Simulation summary

Q: What does PBEsol+SOC give for A15 Ta$_3$Au (uniaxial [001] strain of +1%, laterally clamped)?
A: The average DOS within approximately ±0.2 eV of the Fermi level is 1.366 states/eV per atom.

Q: What does PET-MAD-S 1.6 (machine-learned potential) give for In$_4$N$_3$P (Cm)?
A: The ΔH$_f$ is -0.1 eV/atom.

Task: estimate the r2SCAN meta-GGA result for AgY2 (P4/mmm) (on the lattice of MgY2).
Answer: average DOS within approximately ±0.2 eV of the Fermi level 1.209 states/eV per atom, directionally averaged bare plasma frequency 3.318 eV, in-plane Drude plasma frequency 3.764 eV, Drude plasma frequency for light polarized along c 2.169 eV, direction-averaged ρλ 15.24 10⁻¹⁶ Ω m² and (ρλ)_ab 12.04 10⁻¹⁶ Ω m²

Task: estimate the DFT (PBEsol) result for strontium metavanadate (C2/m).
Answer: ΔH$_f$ -2.6 eV/atom

Task: estimate the r2SCAN meta-GGA result for ZnSb$_2$ (I4$_1$22) (same cell size and shape as CdSb$_2$).
Answer: average DOS within approximately ±0.2 eV of the Fermi level 0.196 states/eV per atom

Task: estimate the DFT (PBEsol) result for Zr$_3$C$_2$P (P6$_3$/mmc).
Answer: ΔH$_f$ -1.1 eV/atom

Task: estimate the HSE06 hybrid DFT result for ordered Hg$_{0.25}$Mg$_{0.75}$Se$_{0.75}$Te$_{0.25}$ (P3m1) (-2.4% isotropic strain within the (11$\bar{2}$0) plane).
Answer: calculated direct band gap 1.289 eV, strain energy E$_s$ 6.296 meV per atom and mean in-plane stress (negative in compression) -1.410 GPa

Task: estimate the HSE06 hybrid DFT result for LuSeF (Cmcm) (remark: doubtful: it includes the strain energy of another functional's geometry).
Answer: energy per atom referenced to the P4/nmm structure -62.36 meV per atom

Q: What does r2SCAN meta-GGA give for ordered In$_{0.8}$Al$_{0.2}$As$_{0.2}$P$_{0.8}$ (R3m)?
A: The calculated density is 4.520 g/cm^3, the average nearest-neighbor distance ⟨d$_{NN}$⟩ is 2.507 angstrom, the cell length a is 4.141 angstrom, the c is 50.84 angstrom and the average of the 4 shortest interatomic distances from the P site is 2.525 angstrom.

Task: estimate the r2SCAN+D3(BJ) result for V$_3$S$_2$Se$_4$ (P$\bar{3}$m1) (same cell size and shape as Sn$_3$S$_2$Se$_4$).
Answer: average nearest-neighbor distance ⟨d$_{NN}$⟩ 2.514 angstrom and average of the 6 shortest interatomic distances from the V site 2.540 angstrom

Task: estimate the DFT-LDA result for Zr$_2$GeSi$_2$ (C2/c) (remark: doubtful: it includes the strain energy of another functional's geometry).
Answer: ΔH$_f$ -0.7 eV/atom

Task: estimate the CHGNet 0.3.0 (machine-learned potential) result for cubic antiperovskite Ca$_3$SnO (+0.75% isotropic strain within the (111) plane).
Answer: minimum optical phonon frequency ω$_{min}$ at the Γ point (imaginary modes negative) -192.3 cm-1